First-principles data

the N-terminated rock-salt TaN(111) / C54 TiSi2(001) junction, listed from the bottom up, matched at 7:3 surface cells, strained by up to 0.3%, each crystal's close-packed rows turned from the last one's by 18°, with a the shortest axis and c the longest
functional: r²SCAN
remark: an idealized interface; a layer is distorted or partly rebuilt
interlayer spacing (between the lower TaN and the upper TiSi2): 1.34 Å
d_min(Ta–Si) between the lower TaN and the upper TiSi2: 2.57 Å

β-Si3N4 (P63/m), Bi substitutional on Si, charge state -2, total spin 1/2, point group approx. Cs
functional: PBEsol on HSE06 geometries
summed spin population Σρ(Bi): 0.45 electrons
summed spin population Σρ(N): 0.43 electrons
summed spin population Σρ(Si): 0.11 electrons

clean Al(111) surface after addition of 4.8 Br/nm², recoil ejection of Br from the surface, kick along the outward normal to the Br atom, which has 1 Br-Al bond to the surface and is outermost, 0.83 nm² cell at 0 K, one trajectory after a recoil of 3.912 eV, the departing fragment being the kicked atoms with any ligands that hung on them, less any that have broken away
functional: r2SCAN molecular dynamics
E_⊥ of the departing fragment at 16.99 fs: 3.60 eV
E_⊥ of the departing fragment at 36.05 fs: 2.84 eV
E_⊥ of the departing fragment at 57.65 fs: 1.94 eV
E_⊥ of the departing fragment at 81.03 fs: 1.37 eV
E_⊥ of the departing fragment at 108.3 fs: 1.19 eV
E_⊥ of the departing fragment at 143.36 fs: 0.55 eV

α-Al2O3, Hf substitutional on Al paired with a C substitutional on O, global-minimum configuration found for each charge state
functional: DD-r2SCAN
remark: not checked against measurements
(0/-1) acceptor level above the valence band: 5.87 eV
linear pressure coefficient of ε(0/-1) − E_VBM: 12 meV/GPa
pressure coefficient of the (0/-1) transition level relative to the conduction band, as depth below the CBM: 38 meV/GPa